Simulation summary

Pt3Sn (P6_3/mmc, no. 194), (0001)-oriented surface, 4.6 Å thin film | r2SCAN+D3(BJ)+SOC | work function 5.07 eV
Mg8La, (110) film, ≈14-Å-thick layer, film plane {100} in the underlying cubic frame, outermost Mg exchanged for Ca | BEEF-vdW | work function 3.23 eV
CaMgAu2, (10-10) film, ~9 Å thick, indexed on the ordered crystal's axes, outermost Au replaced by Pd | HSEsol | work function 3.21 eV
Co2Cu5 (C2/m, no. 12), (100)-oriented surface, 12.3 Å thin film | HSE06 (remark: doubtful: the cells may be in different spin or electronic states, so their differences needn't come from the stated change) | work function 4.36 eV
YNi2SiP (I4mm, no. 107), (100)-oriented surface, 3.9 Å thin film | PBEsol | work function 4.10 eV
ScNi4As2 (P4_2/mnm, no. 136), (001)-oriented surface, 7.4 Å thin film | HSE06 | work function 4.63 eV
LaAu2GaSn (P4/nmm, no. 129), (100)-oriented surface, 4.5 Å thin film | MS1 | work function 3.62 eV
V9Ir (C2/m, no. 12), (100)-oriented surface, 12.0 Å thin film | HSE06 | work function 3.80 eV